Neutral interstitial carbon (C_{i}) in orthorhombic TiAl2 in Cmmm (supercell size: 36 atoms, chemical potential limit: Ti-rich) was studied in DFT-LDA (remark: doubtful: it includes the strain energy of another functional's geometry), where its formation enthalpy equals 0.06 eV.
A neutral germanium vacancy (V_{Ge}) in rhombohedral Si3Ge3N8 in R3 (pure-element reservoirs, 28-atom supercell) was studied in DFT (PBEsol), where its formation enthalpy equals 8.50 eV.
A neutral nitrogen vacancy (V_{N}) (site 2 of 5) in monoclinic Sc2In2GaN5 in Cm (pure-element reservoirs, 30-atom supercell) was studied in DFT (r2SCAN), where its formation enthalpy equals 2.92 eV.
Neutral interstitial nitrogen (N_{i}) in GaN (in-plane strain: +3.6% biaxial, plane: (0001), cell size: 36 atoms, μ_N at the N-rich limit) was studied in PET-OMat-S (machine-learned potential), where its formation enthalpy equals 3.53 eV.
A neutral As vacancy (site 3 of 3) in In4PAs3 in R3m (32-atom cell, from the pure elements) was studied in AM05 (remark: doubtful: it includes the strain energy of another functional's geometry), where its formation enthalpy equals 2.42 eV.
Within MACE-MPA-0 (machine-learned potential), a neutral silicon vacancy (V_{Si}) (site 2 of 2) in trigonal Ge3Si2C3 in P3m1 (pure-element reservoirs, 32-atom supercell) is found to have a formation enthalpy of -0.15 eV.
Neutral interstitial niobium (Nb_{i}) in alpha-Nb2C in Pnma (supercell size: 24 atoms, chemical potential limit: C-rich) was studied in DFT (PBEsol), where its formation enthalpy equals 6.91 eV.
Within MACE-MPA-0 (machine-learned potential), a neutral protactinium vacancy (V_{Pa}) in tetragonal YPaO4 in I41/amd (pure-element reservoirs, 24-atom supercell) is found to have a formation enthalpy of 20.13 eV.
Within DFT (PBE), neutral interstitial carbon (C_{i}) in wurtzite ZnSe in P63mc (supercell size: 36 atoms, chemical potential limit: Zn-rich) is found to have a formation enthalpy of 5.17 eV.
A neutral titanium vacancy (V_{Ti}) in TiO2-II in Pbcn (supercell size: 24 atoms, chemical potential limit: O-rich) was studied in DFT (PBE), where its formation enthalpy equals 5.67 eV.
Within DFT (PBE), a neutral indium vacancy (V_{In}) in trigonal InGa2Bi3 in P3m1 (pure-element reservoirs, 24-atom supercell) (remark: doubtful) is found to have a formation enthalpy of 1.10 eV.
Within DFT (PBEsol), a neutral titanium vacancy (V_{Ti}) in monoclinic HfTiO4 in Pc (pure-element reservoirs, 24-atom supercell) is found to have a formation enthalpy of 15.44 eV.
A neutral Li vacancy in inverse perovskite LiSrH3 in Pm-3m (40-atom cell, from the pure elements) was studied in DFT (r2SCAN) (remark: doubtful: it includes the strain energy of another functional's geometry), where its formation enthalpy equals 3.33 eV.
Within DFT-LDA, a neutral hafnium vacancy (V_{Hf}) in rhombohedral HfSiC2 in R3m (pure-element reservoirs, 28-atom supercell) (remark: doubtful: it includes the strain energy of another functional's geometry) is found to have a formation enthalpy of 7.87 eV.
A neutral oxygen vacancy (V_{O}) (4-fold site) in polar orthorhombic ZrO2 (supercell size: 24 atoms, chemical potential limit: O-rich) was studied in DFT (PBE) (remark: doubtful: it includes the strain energy of another functional's geometry), where its formation enthalpy equals 5.70 eV.
Within WC, a neutral B interstitial in NaIn2 in P6/mmm (36-atom cell, Na-rich) (remark: doubtful: it includes the strain energy of another functional's geometry) is found to have a formation enthalpy of 2.09 eV.
Within DFT (PBEsol), neutral interstitial boron (B_{i}) in rhombohedral BiAs in R3m (supercell size: 32 atoms, chemical potential limit: As-rich) is found to have a formation enthalpy of 2.68 eV.
A neutral germanium-on-silicon antisite defect (Ge_{Si}) in monoclinic GeSiN2O in Cc (pure-element reservoirs, 30-atom supercell) was studied in DFT (r2SCAN) (remark: doubtful: it includes the strain energy of another functional's geometry), where its formation enthalpy equals 3.07 eV.
A neutral indium vacancy (V_{In}) (site 4 of 5) in monoclinic In5PAs4 in Cm (pure-element reservoirs, 30-atom supercell) was studied in DFT (PBEsol) (remark: doubtful), where its formation enthalpy equals 3.35 eV.
Neutral interstitial cobalt (Co_{i}) in trigonal Ru3CoAl6 in P3m1 (pure-element reservoirs, 30-atom supercell) was studied in MS2 (remark: doubtful: it includes the strain energy of another functional's geometry), where its formation enthalpy equals -2.14 eV.
A neutral nickel-on-platinum antisite defect (Ni_{Pt}) in rhombohedral PtNiTe2 in R3m (+1.5% biaxial (0001) strain, 28-atom supercell, elemental reference states) was studied in MACE-MPA-0 (machine-learned potential) (remark: doubtful: it includes the strain energy of another functional's geometry), where its formation enthalpy equals 0.36 eV.
A neutral cobalt-on-nickel antisite defect (Co_{Ni}) in rhombohedral Ru2CoNiAl4 in R-3m (pure-element reservoirs, 32-atom supercell) was studied in DFT (PBE) (remark: doubtful: it includes the strain energy of another functional's geometry), where its formation enthalpy equals 0.35 eV.
A neutral Se-on-S antisite (site 3 of 3) in WMoS3Se in P3m1 (24-atom cell, from the pure elements) was studied in r²SCAN+rVV10 (remark: doubtful: it includes the strain energy of another functional's geometry), where its formation enthalpy equals 0.53 eV.
Within PET-OMat-S+D3(BJ) (machine-learned potential), a neutral Li interstitial in defect chalcopyrite CdIn2Te4 in I-4 (35-atom cell, from the pure elements) is found to have a formation enthalpy of -1.35 eV.
Within DFT (PBEsol), a neutral silicon-on-zinc antisite defect (Si_{Zn}) in monoclinic Sc2ZnSiO6 in P21/c (pure-element reservoirs, 40-atom supercell) is found to have a formation enthalpy of 3.06 eV.
Within DFT (PBEsol), a neutral tellurium vacancy (V_{Te}) in rhombohedral SnSb2S2Te2 in R-3m (pure-element reservoirs, 28-atom supercell) is found to have a formation enthalpy of 0.53 eV.
Neutral interstitial tin (Sn_{i}) in wurtzite SnC in P63mc (supercell size: 36 atoms, chemical potential limit: C-rich) was studied in PBE+D3 (remark: doubtful: it includes the strain energy of another functional's geometry), where its formation enthalpy equals 7.34 eV.
Within optB88-vdW, a neutral selenium vacancy (V_{Se}) (next to 3 Nb) in hexagonal NbWSe4 in P-6m2 (pure-element reservoirs, 24-atom supercell) (remark: doubtful: it includes the strain energy of another functional's geometry) is found to have a formation enthalpy of 2.27 eV.
A neutral lead vacancy (V_{Pb}) in diaboleite (H4Pb2CuO4Cl2) (pure-element reservoirs, 26-atom supercell) was studied in DFT (PBEsol) (remark: doubtful), where its formation enthalpy equals 3.88 eV.
A neutral silicon vacancy (V_{Si}) (next to 6 Ni and 3 Pd) in trigonal PdNiSi in P31m (pure-element reservoirs, 27-atom supercell) was studied in DFT (r2SCAN), where its formation enthalpy equals 3.54 eV.
Within revPBE, a neutral germanium vacancy (V_{Ge}) in tetragonal GeSi5 in I-4m2 (supercell size: 30 atoms, chemical potential limit: Ge-rich) is found to have a formation enthalpy of 3.41 eV.
Within r²SCAN+D3(BJ), a neutral magnesium vacancy (V_{Mg}) in rhombohedral MgZnO2 in R-3m (pure-element reservoirs, 32-atom supercell) (remark: doubtful: it includes the strain energy of another functional's geometry) is found to have a formation enthalpy of 8.47 eV.